Computed values

- borophosphosilicate glass (Si28B6P4O75, B:P:Si = 3:2:14), reaction B-O + HCl → B-Cl + H-O of one molecule with one B-O bond, at one 1.37 Å bond picked for a low transition state, with the attacked B bonded to 3 O, and the leaving O to 1 B and 1 Si at an angle of 118° to the bond, before the molecule comes: r²SCAN+rVV10 (remark: the glass is a bond-switching model) Bader atomic charge Q of the attacked boron centre 2.41 e, QTAIM charge of the leaving O atom -1.61 e
- amorphous BN with sp² bonding, reaction B-N + NH3 → B-NH2 + H-N of one molecule with one B-N bond, TS, one site selected for low ETS: d(B–N) = 1.48 Å, CN(attacked B) = 3 N, CN(leaving N) = 3 B, angles to the bond 102° and 143°: r²SCAN+rVV10 (remark: the glass is a bond-switching model; the highest of 2 saddles) Bader atomic charge Q of the attacked boron centre 2.22 e, QTAIM charge of the leaving N atom -2.10 e, QTAIM charge of the molecule's N atom -1.48 e, Bader charge q(H) of the transferred atom 0.47 e
- BSG dielectric containing four boron atoms per 15 silicon atoms (represented by Si30B8O72), reaction B-O + HF → B-F + H-O of one molecule with one B-O bond, at the saddle point for cleavage of one representative 1.36 Å bond between the attacked B, bound to 3 O, and the leaving O, bridging 1 B and 1 Si at 145°: r²SCAN+rVV10 (remark: the glass is a bond-switching model; the attacked bond doesn't fully break) Bader atomic charge Q of the attacked boron centre 2.44 e, QTAIM charge of the leaving O atom -1.56 e, QTAIM charge of the molecule's F atom -0.77 e, Bader charge q(H) of the transferred atom 0.70 e
- amorphous SiBCN with 8 at.% H (Si28B24N54C8H10 model), reaction B-C + NH3 → B-NH2 + H-C of one molecule with one B-C bond, at one 1.72 Å bond picked for a low transition state, with the attacked B bonded to 1 N and 2 C, and the leaving C to 4 B at angles of 87°, 109° and 119° to the bond, before the molecule comes: r²SCAN+rVV10 (remark: the glass is a bond-switching model) Bader atomic charge Q of the attacked boron centre 1.93 e, QTAIM charge of the leaving C atom -2.48 e